DFT results

tetragonal MoZrO5 in I4mm, #107; r2SCAN meta-GGA; mass density 3.264 g/cm3; average nearest-neighbor distance ⟨dNN⟩ 1.862 angstrom; a-axis lattice constant 5.295 angstrom; cell length c 9.696 angstrom; avg. NN distance at the Zr site (5 neighbors) 2.028 angstrom
monoclinic Sn3Si5Ge8 in Cm, #8, Cm order with 54% unlike pairs; DFT (PBE); mass density 4.534 g/cm3; average nearest-neighbor distance ⟨dNN⟩ 2.466 angstrom; a-axis lattice constant 13.65 angstrom; unit-cell parameter b 4.116 angstrom; cell length c 14.26 angstrom; β (conventional cell) 99.92 deg
cubic InBi (indium monobismuthide) in F-43m, #216, -1.6% biaxial strain in the (110) plane; DFT (PBE); mass density 6.797 g/cm3; average nearest-neighbor distance ⟨dNN⟩ 2.945 angstrom; shortest center-to-vertex distance in the In coordination polyhedron 2.945 angstrom; largest In–ligand distance in the first coordination shell 2.959 angstrom; strain component in the direction normal to (110) 1.464 %
NaLiBi2O6 in R3; DFT (PBEsol); mass density 7.164 g/cm3; average nearest-neighbor distance ⟨dNN⟩ 2.113 angstrom; a-axis lattice constant 5.529 angstrom; cell length c 14.29 angstrom; avg. NN distance at the Bi site (6 neighbors) 2.128 angstrom
rhombohedral ZnCdTe2 in R3m, #160; DFT (PBEsol); mass density 5.796 g/cm3; average nearest-neighbor distance ⟨dNN⟩ 2.676 angstrom; a-axis lattice constant 4.433 angstrom; cell length c 21.87 angstrom; avg. NN distance at the Zn site (4 neighbors) 2.667 angstrom
tetragonal TiZrCN in P4/mmm, #123; DFT (PBEsol); mass density 6.223 g/cm3; average nearest-neighbor distance ⟨dNN⟩ 2.216 angstrom; a-axis lattice constant 3.134 angstrom; cell length c 4.485 angstrom; avg. NN distance at the Ti site (6 neighbors) 2.225 angstrom
CaAl2ZrO6 in R32; DFT (PBE); mass density 4.603 g/cm3; average nearest-neighbor distance ⟨dNN⟩ 1.953 angstrom; a-axis lattice constant 5.258 angstrom; cell length c 12.71 angstrom; avg. NN distance at the Ca site (3 neighbors) 2.246 angstrom
trigonal SnGeTe4 in P-3m1, #164; r2SCAN+rVV10; mass density 6.697 g/cm3; average nearest-neighbor distance ⟨dNN⟩ 2.964 angstrom; a-axis lattice constant 4.214 angstrom; cell length c 11.32 angstrom; avg. NN distance at the Te site (3 neighbors) 2.964 angstrom
rhombohedral NiCoSi4 in R-3m, #166; DFT (PBEsol); mass density 5.033 g/cm3; average nearest-neighbor distance ⟨dNN⟩ 2.291 angstrom; a-axis lattice constant 3.769 angstrom; cell length c 18.50 angstrom; avg. NN distance at the Co site (8 neighbors) 2.292 angstrom
corundum-type Ti2O3 in R-3c; DFT (PBE); mass density 4.535 g/cm3; average nearest-neighbor distance ⟨dNN⟩ 2.021 angstrom; a-axis lattice constant 5.101 angstrom; cell length c 14.01 angstrom; avg. NN distance at the Ti site (6 neighbors) 2.050 angstrom [experimental value: density 4.6 g/cm³ (trigonal), a = 5.15 Å (rhombohedral)]
orthorhombic BeCdH2F2 in Cmmm, #65; PBE+D3(BJ); mass density 3.728 g/cm3; average nearest-neighbor distance ⟨dNN⟩ 1.588 angstrom; a-axis lattice constant 5.939 angstrom; unit-cell parameter b 6.821 angstrom; cell length c 3.550 angstrom; avg. NN distance at the Be site (6 neighbors) 1.925 angstrom
hexagonal GePbC2 in P-6m2, #187; rev-vdW-DF2; mass density 6.922 g/cm3; average nearest-neighbor distance ⟨dNN⟩ 2.042 angstrom; a-axis lattice constant 3.537 angstrom; avg. NN distance at the Pb site (3 neighbors) 2.042 angstrom
tetragonal YSc4N5 in I4/mmm, #139; DFT (PBEsol); mass density 4.737 g/cm3; average nearest-neighbor distance ⟨dNN⟩ 2.213 angstrom; a-axis lattice constant 3.232 angstrom; cell length c 22.74 angstrom; avg. NN distance at the Y site (6 neighbors) 2.318 angstrom
orthorhombic KNO2 (potassium nitrite) in Imm2, #44; DFT (PBEsol); mass density 1.918 g/cm3; average nearest-neighbor distance ⟨dNN⟩ 1.644 angstrom; a-axis lattice constant 4.071 angstrom; unit-cell parameter b 5.793 angstrom; cell length c 6.250 angstrom; avg. NN distance at the K site (7 neighbors) 2.820 angstrom [experimental value: KNO2 (phase not stated): density 1.92 g/cm³ (298 K)]
rhombohedral ZnBeSeTe in R3m, #160; DFT (PBE); mass density 5.037 g/cm3; average nearest-neighbor distance ⟨dNN⟩ 2.353 angstrom; a-axis lattice constant 4.036 angstrom; cell length c 19.70 angstrom; avg. NN distance at the Be site (4 neighbors) 2.409 angstrom
rhombohedral ZnCaO2 in R-3m, #166; DFT (PBEsol); mass density 4.998 g/cm3; average nearest-neighbor distance ⟨dNN⟩ 2.224 angstrom; a-axis lattice constant 3.224 angstrom; cell length c 15.22 angstrom; minimum pair distance r_min around Zn sites 2.195 angstrom
monoclinic InBN2 in Cm, #8, at 12 GPa; rev-vdW-DF2; mass density 6.247 g/cm3; average nearest-neighbor distance ⟨dNN⟩ 1.696 angstrom; avg. 1NN shell distance (In site) 2.189 angstrom
tetragonal TeMoO6 in P4mm, #99; DFT (PBEsol); mass density 4.854 g/cm3; average nearest-neighbor distance ⟨dNN⟩ 1.850 angstrom; a-axis lattice constant 5.331 angstrom; avg. NN distance at the Te site (5 neighbors) 1.903 angstrom
cubic perovskite LaScO3 in Pm-3m; DFT (PBE); mass density 5.685 g/cm3; average nearest-neighbor distance ⟨dNN⟩ 2.207 angstrom; a-axis lattice constant 4.076 angstrom; minimum pair distance r_min around Sc sites 2.038 angstrom [experimental value: LaScO3 (perovskite, Pnma): density 5.786 g/cm³ (from unit-cell volume)]
trigonal Ge2As2Te5 in P-3m1, #164, P-3m1 order with 0% unlike pairs; rVV10; mass density 6.007 g/cm3; average nearest-neighbor distance ⟨dNN⟩ 2.948 angstrom; a-axis lattice constant 4.255 angstrom; cell length c 32.91 angstrom [experimental value: Ge2As2Te5 (trigonal, P-3m1): density 6.3 g/cm³ (X-ray density)]
rhombohedral Ga2InN3 in R3, #146; DFT (PBEsol); mass density 6.472 g/cm3; average nearest-neighbor distance ⟨dNN⟩ 1.975 angstrom; a-axis lattice constant 5.716 angstrom; cell length c 16.12 angstrom; avg. NN distance at the N site (4 neighbors) 2.022 angstrom
CdSb in Fm-3m; DFT (PBE); mass density 7.168 g/cm3; average nearest-neighbor distance ⟨dNN⟩ 3.005 angstrom; a-axis lattice constant 6.009 angstrom; avg. NN distance at the Cd site (6 neighbors) 3.005 angstrom [experimental value: CdSb (orthorhombic, Pbca): density 6.92 g/cm³]
orthorhombic LiNO2 in Imm2, #44; DFT (PBEsol); mass density 2.183 g/cm3; average nearest-neighbor distance ⟨dNN⟩ 1.502 angstrom; a-axis lattice constant 3.177 angstrom; unit-cell parameter b 5.073 angstrom; cell length c 4.998 angstrom; avg. NN distance at the Li site (7 neighbors) 2.247 angstrom
cubic MoSi2 (moly disilicide) in Fm-3m, #225; DFT (PBEsol); mass density 5.174 g/cm3; average nearest-neighbor distance ⟨dNN⟩ 2.512 angstrom; a-axis lattice constant 5.802 angstrom; minimum pair distance r_min around Mo sites 2.512 angstrom [experimental value: MoSi2 (C11b, I4/mmm): density 6260 kg/m³]